First-principles data

C4RhSc3 in C2/m by r2SCAN => DOS at the Fermi level 0.19 per eV per atom
Al4HfNi2Sc in Amm2 by r2SCAN => DOS at the Fermi level 0.24 per eV per atom